DFT results

Formula, Symmetry, Case, Functional, Remark, Result, measured
HgSrNaKSbAs, Pmc2₁, -, r2SCAN meta-GGA, -, mean atomic volume 29.4 Å³/atom, -
Pt₃CaO₆, C2/m, -, r2SCAN meta-GGA, -, "κ_L along a at 300 K (BTE, r2SCAN) 22.05 W/(m·K); lattice thermal conductivity along the b axis at 300 K (BTE, r2SCAN) 27.09 W/(m·K); κ_L,c(300 K) from DFT (r2SCAN) + phonon BTE 9.32 W/(m·K); phonon mean-free-path at a normalised accumulated thermal conductivity of 0.5 at 300 K (Peierls–Boltzmann equation, r²SCAN) 70.9 nm; isotope-pure κ_ph at T = 300 K, averaged over directions (BTE, r2SCAN) 18.57 W/(m·K); 4ph scattering rate Γ_4ph normalised by the total rate for heat-carrying modes at 300 K (BTE with r2SCAN force constants) 5.4 %", -
PtGe2O6, P42/mnm, -, "r2SCAN, Reuss's bound at 300 K", -, r2SCAN Reuss-averaged bulk modulus at 300 K 243.3 GPa, -
NO2F, Cmc21, (221) surface, r2SCAN+rVV10, -, specific surface energy 0.15 J m⁻², -
Ca₂C, Fm3̄m, -, HSE06 hybrid DFT, -, mean atomic volume 20.5 Å³/atom, -
(1 1 0) Bi₂TlSbTe₂I₆ surface, C2, -, r2SCAN+rVV10, -, specific surface energy 0.20 J m⁻², -
ScLaO₃, R3c, -, PBE0, -, static dielectric constant κ 33.7, ScLaO3 (Pnma): static permittivity = 30 (298 K)
Cs3Ga2(AsO4)3, Cm, -, r2SCAN meta-GGA, -, ρ 4.18 g/cm3; energy above the lowest-energy combination of other phases -6 meV per atom; energy of cohesion 4.32 eV/atom, -
ScFeCaO₄, P2₁/m, "gap: HSE06, wavelength: 193, thickness: 500", "r2SCAN+U with independent particles and HSE06's gap, where absorption reaches 1 per μm", 0.48 eV above the gap, E(α = 1 μm⁻¹) 3.43 eV, -
Al₆ZrHf, I4/mmm, spin-orbit: if heavy, "Ziman's formula (on r2SCAN's electron-phonon coupling, with PBEsol's spin-orbit correction)", -, "temperature coefficient of the phonon-limited resistivity at 300 K (r2SCAN, with any spin-orbit correction) 0.396 % per K", -
CeTiN2, Pmmn, -, r2SCAN meta-GGA, -, bulk modulus B 163 GPa, -
Ti₂PbBaO₆, P3m1, -, r2SCANh, -, mean atomic volume 13.0 Å³/atom, -
Sn₁₂Pt₄Ca, Im3̄, -, "r2SCAN, for the best-conducting or the mean polarisation", above a zero of ε1 at 1.87 eV that is too damped to count, ħω_p of the lowest plasmon (most conductive polarisation or polarisation average) 14.31 eV, -
W₄Zr₃N₁₂, P4/nbm, -, HSE06 hybrid DFT, -, calculated minimum direct band gap 1.78 eV; calculated SOC-corrected band gap 1.57 eV, -
(0 1 0) Cr₃FeTb₄O₁₂ surface, P1̄, -, r2SCAN+rVV10, -, specific surface energy 1.94 J m⁻², -
Sc2MgTiB4N2, R3m, -, r2SCAN meta-GGA, -, heat of formation -1.20 eV/atom, -
TaO₂Br, P6/mmm, -, r2SCAN meta-GGA, -, net magnetization 0.00 μB per atom, -
ZnGeN2, I-42d, -, r2SCAN meta-GGA, -, bulk modulus B 187 GPa, -
Zr₄AlS₈, F4̄3m, -, r2SCAN+rVV10, -, mean atomic volume 21.3 Å³/atom, -
NaHf(CN2)N, Cmme, -, HSE06 hybrid DFT, -, calculated VBM–CBM gap 2.61 eV, -
Zr3B4S, R-3m, -, r2SCAN meta-GGA, -, ρ 6.00 g/cm3; energy above the lowest-energy combination of other phases 85 meV per atom; energy of cohesion 6.78 eV/atom; total density of states (TDOS) at E_F 0.19 per eV per atom, -
SnSb₄As₃, R3m, -, r2SCAN meta-GGA, -, bulk modulus B 34 GPa, -
W₂HgSmO₈, P1̄, -, r2SCAN+rVV10, -, heat of formation -2.42 eV/atom, -
PdTe₂Cl₆, P1̄, -, r2SCAN+rVV10, -, bulk modulus B 14 GPa, -
TaDyPbSrO₆, P2₁/c, temperature: 300, HSE06 hybrid DFT, -, BTE-predicted c-direction phonon thermal conductivity κ_ph at 300 K in HSE06 1.46 W/(m·K), -
Ir₆Ba₇O₁₉, C2/m, -, HSE06 hybrid DFT, -, calculated minimum direct band gap 1.11 eV, -
TaGeAs, P4/nmm, -, r2SCAN meta-GGA, -, net magnetization 0.00 μB per atom, -
LiBSe₂, I4̄2d, "temperature: 300, grain: 20, mass of: Li, mass: 2.0", "Boltzmann equation in r2SCAN+rVV10, with Li's mass set to 2", -, "relative coherence contribution to the lattice thermal conductivity at 300 K (BTE, r2SCAN, one element's mass changed) 2.00 %; four-phonon scattering fraction for heat-carrying modes at 300 K from the Boltzmann transport equation with r2SCAN and an altered atomic mass for one element 4.0 %; phonon MFP at 50% κ_L accumulation at 300 K from the r2SCAN BTE with the atomic mass of one element modified 60.6 nm; a-axis lattice thermal conductivity κ_lat at 300 K with mass substitution on one element (r2SCAN, phonon BTE) 11.15 W/(m·K); b-axis lattice thermal conductivity at 300 K (BTE, r2SCAN) with the atomic mass of one element changed 11.15 W/(m·K); κ_ph ∥ c (300 K, phonon BTE, DFT-r2SCAN, modified mass for one element) 12.84 W/(m·K)", -
MgSb₂Se₄, R3̄m, -, r2SCAN meta-GGA, -, calculated minimum direct band gap 0.78 eV, -
Cu3O, P42/nnm, -, HSE06 hybrid DFT, -, calculated minimum direct band gap 1.38 eV, -
Th₂P₂Te, P3̄m1, "temperature: 300, grain: 50", "Boltzmann equation in PET-MAD, on a structure that the potential relaxed and DFT didn't", -, mean LTC in 50 nm grains at 300 K from Boltzmann transport calculations using a machine-learned force field 2.72 W/(m·K), -
(2 0 1) Si₁₃As₉ surface, P2/m, -, r2SCAN meta-GGA, may be polar, specific surface energy 0.32 J m⁻², -